Computed values

Task: estimate the PBE0 result for Ge substituting for La adjacent to N substituting for O (Ge<sub>La</sub>–N<sub>O</sub>) in A-lanthanum(III) oxide.
Answer: association energy (> 0 is attractive) for Ge<sub>La</sub><sup>+</sup> + N<sub>O</sub><sup>-</sup> → (Ge<sub>La</sub>–N<sub>O</sub>)<sup>0</sup> 1.05 eV

Q: What does DFT (r2SCAN) give for a neutral S vacancy defect (v<sub>S</sub>) in ordered AgBSe<sub>0.5</sub>S<sub>1.5</sub> (space group C2, #5) (Wyckoff 4c, x = 0.26, y = 0.22, z = 0.35, sulfur-rich) (remark: ends as Ag on S's site beside a vacancy of Ag)?
A: The unrelaxed E<sub>form</sub> is 4.18 eV and the change in total magnetization is 0.0 μB.

Q: What does DFT (r2SCAN) give for an YCoIn<sub>5</sub>(001) slab (space group P4/mmm, #123) (YIn termination above 2 In)?
A: The E<sub>vac</sub> − E<sub>F</sub> is 3.5 eV.

Task: estimate the hybrid DFT (HSE06) result for Ga substituting for Hf adjacent to Y substituting for Zr (Ga<sub>Hf</sub>–Y<sub>Zr</sub>) in ordered Hf<sub>0.5</sub>Zr<sub>0.5</sub>O<sub>2</sub> (space group Pc, #7) (ordered mixed crystal).
Answer: (0/2-) charge transition level above the VBM 1.38 eV and (0/2-) charge transition level below the CBM 4.20 eV

Q: What does DFT (r2SCAN) give for a RuGa<sub>3</sub>(111) slab (space group P4<sub>2</sub>/mnm, #136) (2 Ga termination above Ru, from the bulk band edges)?
A: The VBM depth below vacuum is 4.6 eV.

Q: What does DFT (r2SCAN) give for Sr2Ti2O5 (space group P4/mmm)?
A: The formation energy is -3.2 eV per atom.

Task: estimate the DFT (r2SCAN) result for a SrAg<sub>2</sub>Ge<sub>2</sub>(101) slab (space group I4/mmm, #139) (a half layer of Sr termination above Ag).
Answer: E<sub>vac</sub> − E<sub>F</sub> 2.6 eV

Q: What does DFT (r2SCAN) give for a Hf<sub>3</sub>GeO<sub>8</sub>(001) slab (space group I-42m, #121) (2 O termination above 2 Hf, from the bulk band edges)?
A: The VBM depth below vacuum is 8.2 eV.